- extra O atom at an interstitial site near the amorphous Al2O3/amorphous SiO2 interface, 0.1 Å into the amorphous SiO2 from interface 2, bonded to 1 Al + 1 O at charge +1, bonded to 3 Al at charge -2: HSE06 (remark: one site in one model; this method missed its lab check) effective correlation energy U (charge -1) -0.70 eV
- one Se atom on a free-standing trigonal-prismatic (1H) MoS2 monolayer with one missing S in each face at the closest possible spacing, where it lands: r2SCAN+rVV10 distance from the sheet's mid-plane 1.80 Å, Bader charge of Se -0.46 e, magnetic moment in the PAW sphere of Se 0.00 μB, shortest distance from the guest Se to the sheet's Mo 2.50 Å, largest displacement of an atom of the sheet 0.18 Å, net spin moment 0.00 μB
- CH3OH* → CH2OH* + H* on acac-precovered Mo(110) (2.3 acac/nm²), 1.75 nm² cell, acac: acetylacetonate: harmonic transition-state theory on r2SCAN+rVV10//rev-vdW-DF2 (remark: the same calculation in rev-vdW-DF2 missed its lab check on clean surfaces' barriers; the layer has a lower arrangement that the search missed; the barrier may be too high, as the path starts above the reactants' lowest state) log10 of the forward rate constant in s⁻¹ (200 °C) 2.3, log10 of the forward rate constant in s⁻¹ (300 °C) 4.1, log10 of the forward rate constant in s⁻¹ (400 °C) 5.4, log10 of the backward rate constant in s⁻¹ (300 °C, per site at unit coverages) -0.1
- a 3-atom Nb cluster on Ru(0001), with a full layer of H in fcc hollows, lowest form found, unreacted with the surface: r2SCAN+rVV10 (remark: this method missed its lab check; rests on an intact structure that is metastable against reacting with the surface) binding energy per atom against isolated adatoms (positive if bound) -0.04 eV, energy to detach one atom as an isolated adatom 0.34 eV, energy per atom relative to the bulk metal 1.58 eV, binding energy per atom against free atoms (positive if bound) 5.18 eV
- amorphous In-Ga-Zn-O (In:Ga:Zn = 5:1:6), In atom (bonded to 4 O and 1 H; to 5 O without the defect; 2.02 Å from the defect) at interstitial H (charge -1; as H on metal; nearest metals Zn at 1.6 Å, In at 2.0 Å, In at 3.3 Å, In at 3.3 Å and Zn at 3.4 Å): r2SCAN (remark: not checked against measurements; a learned potential made the glass; usually not the lowest form at this charge; without the cell's charged background, about 0.2 eV higher per unit of positive charge; with the core hole its sign may differ) initial-state In 1s binding-energy shift (relative to its element's mean in the defect-free film) 0.17 eV, initial-state In 1s binding-energy shift (relative to the same atom without the defect) 0.53 eV
- KNbO3 in its perovskite form, (111) film at +2% biaxial strain, space group Cm, pseudocubic axes a ≤ b ≤ c: r2SCAN+rVV10 (remark: not checked against measurements) lattice constant a 4.041 Å, lattice constant b 4.050 Å, lattice constant c 4.050 Å, volume per formula unit 66.24 Å³, mean bond angle at the anions that join octahedra 170.2 degrees, largest deviation of a cell angle from 90° 1.2 degrees
- neutral hydrolysis in water of the Si–C linkage in SiF3–CH2Cl (cluster model of a low-k film as made or after plasma exposure), 3 further explicit waters, in pure water, associative path: DLPNO-CCSD(T)/CBS//B3LYP-D4 plus ωB97M-V/SMD solvation (remark: this method missed its lab check; the change with temperature is unreliable) log10 of the Eyring rate per bond in s⁻¹ (80 °C, in pure water) -10.5, log10 of the Eyring rate per bond in s⁻¹ (160 °C, in pure water) -7.7
- rutile TiO2, F substitutional on O, net spin 0 μB at charge +1 and 1 μB at charge 0: HISS (remark: depends on the cell's size; the host also self-traps holes; such values missed their lab check) vertical emission energy if radiative (hole capture at charge 0) 2.10 eV
- Al3Ti [I4/mmm], free-standing 1.29 nm diameter [100] nanowire, D022 structure, 32 atoms per repeat, as Al24Ti8: PBEsol on rescaled r2SCAN geometries (remark: this method missed its lab check on elements' work functions) work function 3.98 eV
- polar Pca2₁ phase of Hf0.5Zr0.5O2 with 12.5 cat.% Y and compensating vacancies on 3.12% of O sites, clamped to the polar phase's (111) plane at +2% biaxial strain, in its own lowest orientation, one quasi-random Hf14Zr14Y4O62 cell: PBEsol (remark: not checked against measurements; the best-oriented polar phase is strongly distorted) shortest edge of the pseudocubic cell 5.117 Å, middle edge of the pseudocubic cell 5.143 Å, longest edge of the pseudocubic cell 5.267 Å
- amorphous In-Ga-Zn-O (In:Ga:Zn = 1:3:2), Zn atom (bonded to 4 O at 1.88 to 2.24 Å), defect-free, quenched sample 8: LAK on r2SCAN geometries (remark: such values missed their lab check; a learned potential made the glass) quadrupole coupling C_Q of ⁶⁷Zn 34.6 MHz
- bond scission in adsorbed HfHNF yielding HfHF* + N* on the Hf/N termination of HfN(100): harmonic transition-state theory on r2SCAN+rVV10//rev-vdW-DF2 (remark: the same calculation in rev-vdW-DF2 missed its lab check on barriers) log10 of the forward rate constant in s⁻¹ (200 °C) -20.9, log10 of the forward rate constant in s⁻¹ (300 °C) -15.0, log10 of the forward rate constant in s⁻¹ (400 °C) -10.8, log10 of the backward rate constant in s⁻¹ (300 °C, per site at unit coverages) 6.6